First-principles data

| Compound | Symmetry | System | Functional | Remark | Result |
|---|---|---|---|---|---|
| Co₇Ti₆(101̄1) | R3̄m | 12.1 Å film | GGA-PBEsol | doubtful: two programs disagree under PBEsol | maximum local spin moment 0.566 μB |
| Ni₂AgAsO₆ | R3 | - | LDA | - | maximum local spin moment 1.389 μB |
| NbOBrI₂ | C2 | neutral I vacancy (VI) (site 1 of 2), 30-atom cell | optPBE-vdW | doubtful: differences from other cells or methods may come from unequal k-meshes, smearings or other settings | maximum local spin moment 0.318 μB |
| L12 FeNi₃ | - | Ta dopant on a Fe site (TaFe), 1 in 8 | HSE | - | maximum local spin moment 3.609 μB |
| KIrF6 | R-3m | (11-20) surface, 7.6 Å film | r²SCAN | - | maximum local spin moment 1.054 μB |
| Ca3FeN3 | Cmcm | - | r²SCAN | - | maximum local spin moment 2.284 μB |
| Sr₂OTe | P4/nmm | Bi dopant on a Te site (BiTe), 1 in 8 | EV93 | doubtful: differences from other cells or methods may come from unequal k-meshes, smearings or other settings | maximum local spin moment 0.322 μB |
| RhCoF₆(112̄0) | R3̄ | 7.4 Å film | r2SCAN+rVV10 | - | maximum local spin moment 2.977 μB |
| Sr2Ru3O8 | C2/m | - | HSE | - | maximum local spin moment 1.393 μB |
| Cu₂TiF₈ | P3̄m1 | - | r2SCAN+SOC | - | maximum local spin moment 0.827 μB; largest orbital moment magnitude on any atom 0.003 μB |
| Ca₃BPO₃ | P6₃/mmc | neutral B vacancy (VB), 48-atom cell | r²SCAN | - | maximum local spin moment 0.631 μB |
| V₃SrO₇ | Pmmn | - | GGA-PBEsol | - | maximum local spin moment 0.736 μB |
| ZnEuSbF | - | film, in (100) orientation,, about 8 Å thick | HSEsol | - | maximum local spin moment 6.740 μB |
| FeLaF₆ | Fm3̄m | - | r²SCAN | - | maximum local spin moment 4.198 μB |
| Fe₄HfGe₆(100) | I4̄2m | 9.1 Å film | r²SCAN | doubtful | maximum local spin moment 2.711 μB |
| FeRuCrGe | R3m | - | optPBE-vdW | - | maximum local spin moment 2.039 μB |